Calculated properties

rhombohedral barium orthovanadate (space group R-3m, #166), uniaxial [1-100] strain of -1%; GGA-PBEsol; median energy of the optical transitions: 7.437 eV; energy relative to the unstrained cell: 0.475 meV/atom; uniaxial stress, positive in tension: -0.811 GPa
tetragonal Ba₂Pd₄AuSb₃ (space group P-4m2, #115); optPBE-vdW; volume: 24.7 Å³ per atom
tetragonal Sr₃V₂Se₇ (space group I4/mmm, #139), at a pressure of 3 GPa; BEEF-vdW; net moment: 0.18 μB per atom
triclinic C₁₈H₄Cl₄As₄S₄ (space group P-1, #2), uniaxial [001] strain of -3%; r2SCAN+D3(BJ); mean electron mass: 2.17 electron masses
monoclinic C₂₀H₂₈Br₂O₄ (space group P2₁/c, #14), at a pressure of 2 GPa; optB88-vdW (remark: doubtful); mean electron mass: 7.25 electron masses
tetragonal HfZrAg (space group P4/nmm, #129); LDA; density of states within about 0.2 eV of the Fermi level: 0.615 states/eV per atom
orthorhombic V₃NbMn₄ (space group Pmmm, #47); GGA-PBEsol; density: 8.014 g/cm³; mean distance to the nearest neighbour: 2.456 Å; lattice constant a: 2.891 Å; lattice constant b: 4.086 Å; lattice constant c: 8.164 Å; mean distance from the V site to its first shell of neighbours: 2.623 Å
tetragonal ScPd₅Sb (space group P4/mmm, #123); PBEsol+SOC; volume: 16.7 Å³ per atom
D019 trititanium aluminide, biaxial ε∥ = -1%, (11-20) plane; MACE-MPA-0+D3(BJ) (machine-learned potential); energy relative to the unstrained cell: 1.692 meV/atom; mean in-plane stress, positive in tension: -1.631 GPa
cubic MoReIrGe (space group F-43m, #216); rSCAN; energy of formation: 0.27 eV per atom
tetragonal UNiP₂ (space group P4/nmm, #129), biaxial ε∥ = +1.5%, (001) plane; PET-OMat-S (machine-learned potential); energy relative to the unstrained cell: 4.645 meV/atom; mean in-plane stress, positive in tension: 2.953 GPa
Ir3Al (space group I4/mcm), -1% biaxial strain in the (001) plane; r²SCAN; lattice constant a: 5.193 Å; lattice constant c: 8.265 Å; density: 17.99 g/cm³; mean distance to the nearest neighbour: 2.532 Å; shortest distance from Ir to its first shell of neighbours: 2.511 Å; longest distance from Ir to its first shell of neighbours: 3.052 Å
monoclinic ZnInGaSe₂Te₂ (space group C2, #5); GGA-PBEsol; lattice constant a: 8.206 Å; lattice constant b: 11.32 Å; lattice constant c: 5.926 Å; density: 5.537 g/cm³; mean distance to the nearest neighbour: 2.522 Å; β of the conventional cell: 133.8 °
Ta5Cu3 (space group P4/mmm); PET-OMAD-S (machine-learned potential) (remark: without LO-TO splitting); top optical phonon: 215 cm⁻¹
Sr3Bi2Se4Te2 (space group R-3m); r2SCAN+D3(BJ); hole mass (harmonic mean over directions): 0.723 m_e; shear modulus (Hill average): 22.53 GPa; Young's modulus (Hill average): 55.80 GPa; elastic constant C11: 77.38 GPa; elastic constant C12: 20.16 GPa
C6F4Br2 (space group P21/c); HSE06+D3(BJ); mean electron mass: 0.62 electron masses
orthorhombic Ti₃Mo (space group Immm, #71); LDA; computed band gap: 0.00 eV
MgIn2HfO6 (space group R-3); HSE; mean electron mass: 0.35 electron masses
orthorhombic Sr₄Pt₃P (space group Pmm2, #25); r2SCAN+rVV10; volume: 26.3 Å³ per atom
tetragonal SnPtS₄ (space group I4₁md, #109), same cell size and shape as TiPtS₄; GGA-PBEsol; computed band gap: 0.00 eV
AgHgAl2O4 (space group P-6m2); GGA-PBEsol; density of states within about 0.2 eV of the Fermi level: 0.416 states/eV per atom
monoclinic TlHCl₂ (space group P2₁/m, #11); rev-vdW-DF2; lattice constant a: 4.671 Å; lattice constant b: 4.512 Å; lattice constant c: 9.899 Å; density: 4.448 g/cm³; mean distance to the nearest neighbour: 1.958 Å; β of the conventional cell: 98.52 °
orthorhombic Ag₇In (space group Fmmm, #69); GGA-PBEsol; density of states within about 0.2 eV of the Fermi level: 0.282 states/eV per atom; shear modulus (Hill average): 30.34 GPa; Young's modulus (Hill average): 83.52 GPa; Poisson's ratio (Hill average): 0.376; longitudinal speed of sound in a polycrystal: 3.816 km/s; transverse speed of sound in a polycrystal: 1.699 km/s
CsNbO3 (space group P4mm); SevenNet-l3i5 (machine-learned potential); elastic constant C44: 22.27 GPa; Poisson's ratio (Hill average): 0.298; longitudinal speed of sound in a polycrystal: 4.634 km/s; transverse speed of sound in a polycrystal: 2.486 km/s; elastic Debye temperature: 310.0 K
rhombohedral Cd₃HgZn₄Se₈ (space group R3m, #160); PET-OMat-S (machine-learned potential) (remark: without LO-TO splitting); top optical phonon: 219 cm⁻¹
tetragonal YLuCr₂O₈ (space group I-4m2, #119), non-spin-polarized; WC; computed band gap: 0.00 eV
hexagonal MnCoSn₂ (space group P6/mmm, #191), parallel spin configuration; GGA-PBEsol; largest spin moment on one atom: 2.139 μB; density of states within about 0.4 eV of the Fermi level: 0.916 states/eV per atom; spin polarisation near the Fermi level: -4.90 %
monoclinic Co₃PdGe₄ (space group C2/m, #12); r²SCAN; bulk modulus: 162 GPa
orthorhombic PTeF₃ (space group Pmn2₁, #31), at a pressure of 8 GPa; AK13 (remark: doubtful); mean electron mass: 1.95 electron masses
tetragonal Cr₂FeGaN (space group P4/mmm, #123), biaxial ε∥ = -1.2%, (001) plane; GGA-PBEsol; lattice constant a: 3.718 Å; lattice constant c: 3.770 Å; density: 7.761 g/cm³; mean distance to the nearest neighbour: 2.018 Å; shortest distance from N to its first shell of neighbours: 1.859 Å; longest distance from N to its first shell of neighbours: 1.885 Å
PbGeTe6 (space group P4/mmm), +1.6% biaxial strain in the (110) plane; GGA-PBEsol; density of states within about 0.2 eV of the Fermi level: 0.398 states/eV per atom; mean in-plane stress, positive in tension: 0.889 GPa
cubic TaMoNiAl (space group F-43m, #216); vdW-DF-C09; bulk modulus: 210 GPa